Computed values

Calculations on a surface Zn atom (bonded to 3 O, and to N of the adsorbate; 1.2 Å below the adsorbate-free surface's top heavy atom; one of 2 alike) beside intact adsorbed SiMe2(NMe2)2 on hydroxylated w-ZnO(0001) with a bridging OH coverage of 5.6 nm⁻² (adsorption density 0.92 nm⁻²) with PBEsol ΔSCF on r2SCAN+rVV10 geometries (remark: its lab check passed, but had no case like this; the slab has an unscreened polarization field; the slab's own field lowers the top's lines by roughly 0.2 eV against the substrate's; its calibration, in a metal, may not carry over; a bond of the surface opens) yield a binding energy E_b of the zinc 2p3/2 level with respect to the vacuum level of the surface without adsorbates (calibrated to one measured line) of 1024.23 eV.
With PBEsol ΔSCF on r2SCAN+rVV10 geometries, we obtain for a Zn atom (in C2H5Zn; bonded to C, and to C of the surface) of the adsorbed product of the step C-H* + ZnEt2 → C-ZnEt* + C2H6 on H-terminated diamond(111) surface, one H atom per outermost C atom (adsorption density 1.14 nm⁻²) (remark: its lab check passed, but had no case like this; its calibration, in a metal, may not carry over; the product may have lower forms) a binding energy E_b of the zinc 2p3/2 level with respect to the vacuum level of the surface without adsorbates (calibrated to one measured line) of 1026.26 eV.
Calculations on a Zn atom (in C2H5Zn; bonded to C, and to O of the surface) of the adsorbed product of the step O-H* + ZnEt2 → O-ZnEt* + C2H6 on OH/H-terminated Si0.5Ge0.5(100) (OH on Si and H on Ge of each dimer, alternating sides along the row) (adsorption density 0.82 nm⁻²) with PBEsol ΔSCF on r2SCAN+rVV10 geometries (remark: its lab check passed, but had no case like this; one random arrangement of the alloy; its calibration, in a metal, may not carry over; the product may have lower forms) yield a binding energy E_b of the zinc 2p3/2 level with respect to the vacuum level of the surface without adsorbates (calibrated to one measured line) of 1027.42 eV.
With PBEsol ΔSCF on r2SCAN+rVV10 geometries, we obtain for a Zn atom (in C2H5Zn; bonded to C, and to Ge of the surface) of the adsorbed product of the step Ge-H* + ZnEt2 → Ge-ZnEt* + C2H6 on dimerized Ge(100) (2×1) with a monolayer of H, one on each dimer atom (adsorption density 0.78 nm⁻²) (remark: its lab check passed, but had no case like this; its calibration, in a metal, may not carry over; the product may have lower forms) a binding energy E_b of the zinc 2p3/2 level with respect to the vacuum level of the surface without adsorbates (calibrated to one measured line) of 1026.95 eV.